## pristine (100) surface of TiN, reaction [C2H5S2]* + Ru(tmm)(CO)3 → [C2H5S2]Ru(tmm)(CO)2* + CO (Ru(tmm)(CO)3 = tricarbonyl(trimethylenemethane)ruthenium) at a full inhibitor layer of 1,2-ethanedithiol (bound by ethanedithiol → C2H5S2* + ½ H2; 3.4 per nm²), less one molecule per cell,, 1.78 nm² surface unit cell
r2SCAN+rVV10 results
remark: an unconfirmed saddle; the reference layer relaxed to a lower form
Bader charge of the reacting S atom at the transition state: -0.50 e
Bader charge of the reacting Ru atom at the transition state: 0.88 e
Bader charge of the reacting C atom at the transition state: 1.10 e